Simulation summary

Formula, Symmetry, Case, Theory, Remark, Result
RhBi, P6/mmm, -, rev-vdW-DF2, -, formation energy from the elements 0.0 eV atom⁻¹
ZnSb2, Pna21, carriers: electrons, "PBEsol, with HSE06's band energies", not converged, electron mobility along the highest-mobility axis (full matrix elements) 480 cm²/Vs; electron weighted mobility μw (mobility × DOS mass^(3/2)) 340 cm²/Vs; electron momentum scattering time 75 fs
Rb2Te2, Pbam, -, r²SCAN+rVV10 with independent particles and HSE06's gap, -, variation of the optical absorption onset with polarisation 1.09 eV; high-frequency dielectric constant ε∞ in the independent-particle approximation 5.66; maximum theoretical power conversion efficiency (PCE) of a solar absorber layer 500 nm thick 13.5 %; abs. coeff. (589 nm) 0.19 per μm
LiPd2Be15, R-3m, -, r2SCAN meta-GGA, -, K0 126 GPa
MgGeAsP, I212121, -, HSE06 hybrid DFT, -, "theoretical smallest direct band-gap energy Eg,dir 1.96 eV"
Al2TiO5, P-1, -, HSE06 hybrid DFT, -, net spin moment 0.0 μ_B/atom
Ca4MgRu, F-43m, -, r2SCAN meta-GGA, -, photon-energy span of the hyperbolic band 0.00 eV; C* 3; L* colour parameter 86; a* 0.00; b* (yellowness/blueness) 3; smallest principal plasma frequency ħω_p 1.42 eV
SrMo2O7, P21/c, -, r2SCAN meta-GGA, -, K0 9 GPa
MgZnB24C4, Imm2, -, r2SCAN meta-GGA, -, modulus of rigidity 208 GPa; Young's modulus E 483 GPa
LiRuAlH6, R3, -, HSE06 hybrid DFT, -, theoretical E_gap 3.8 eV
ZnGeN2, Pmc21, temperature: 300, "Boltzmann equation in PET-MAD, on a structure that the potential relaxed and DFT didn't", -, "κC/(κP + κC) at 300 K (phonon BTE, ML potential) 0.16 %; four-phonon scattering fraction for heat-carrying phonons at 300 K (BTE, MLIP) 3.9 %; phonon MFP at 50% of cumulative κL at 300 K from the Boltzmann transport equation with an MLIP 441.1 nm; BTE-calculated a-axis lattice thermal conductivity κL at T = 300 K using a machine learning potential (MLP) 83.28 W/(m K); lattice thermal conductivity along the b axis at 300 K from the Boltzmann transport equation with a machine-learning potential 66.90 W/(m K); c-axis phonon thermal conductivity κph at T = 300 K (Boltzmann transport equation, MLFF) 75.93 W/(m K)"
ErGa6, P4/nbm, -, r2SCAN meta-GGA, -, density ρ 7.49 g/cc; formation energy with respect to competing phases -6 meV/atom; N(EF) 0.16 per eV per atom
ZnBPO, R3m, -, G₀W₀@r²SCAN (with r²SCAN's spin-orbit coupling added), -, theoretical minimum direct band gap (G0W0+SOC) 1.38 eV; lowest direct bandgap relative to the fundamental bandgap (one-shot GW with spin-orbit interaction) 0.00 eV
Cu6TiSi2S9, Imm2, -, r²SCANh, -, net spin moment 0.0 μ_B/atom
LiNb3O8, P21/c, -, r²SCANh, -, high-frequency dielectric constant ε∞ 4.87; lowest zone-center optical phonon frequency 62 cm-1; top of the phonon spectrum at Γ with the LO–TO correction applied 928 cm-1
MgGa5O8, P4332, -, r2SCAN meta-GGA, -, formation energy from the elements -2.1 eV atom⁻¹
TaWPS, Pmm2, -, r2SCAN meta-GGA, -, theoretical E_gap 0.0 eV
Na3BaCa3, P-6m2, (11-20)-oriented surface, r2SCAN meta-GGA, -, E_vac − EF 2.7 eV
HfPo2Te3, Cmcm, -, rev-vdW-DF2, -, volume 35 A^3/atom
MgAl2SiN4, Pmn21, temperature: 300, Boltzmann equation in the hybrid HSE06, -, "Tr(κph)/3 at 300 K at the HSE06 level 103.2 W/(m K); HSE06 Boltzmann-transport lattice thermal conductivity κl along the poorest-conducting direction at 300 K 99.87 W/(m K); κL,max/κL,min at 300 K (HSE06, BTE) 1.08; phonon ⟨Γ/ω⟩ at 300 K (HSE06, BTE) 0.29 %; wave-like tunneling fraction of κL at 300 K from the Boltzmann transport equation with HSE06 0.29 %"
CsCuO, P-3m1, -, r²SCAN+U, -, density ρ 4.77 g/cc; formation energy with respect to competing phases 61 meV/atom
Ba2PdV2O8, C2/m, -, r2SCAN meta-GGA, -, net spin moment 0.0 μ_B/atom
BaMn2Ge2, I4/mmm, (103)-oriented surface, r2SCAN meta-GGA, -, E_vac − EF 3.4 eV
MgNbB4, P6/mmm, -, "phonons alone in r²SCAN, at 300 K", -, r2SCAN electron mean free path at 300 K 7.6 nm